DFT results

Ca₂Fe₇O₁₁ [C2/m, monoclinic], (001) slab, outermost layer CaO, subsurface O and Fe, from the bulk band edges | HSE06 | IP 2.51 eV
inverse perovskite Ba₃SiO, (001) slab, outermost layer 2 Ba, subsurface Ba, from the bulk band edges | HSE06 | IP 1.78 eV
AsO2 [Pnma], (101) surface, ending in As over 2 O, from the bulk band edges | HSE06 | IP 8.49 eV
Dy3GaS6 [Cmc21], (110) surface, ending in S over Dy, S and S, from the bulk band edges | r2SCAN (remark: 4f levels left out) | IP 6.06 eV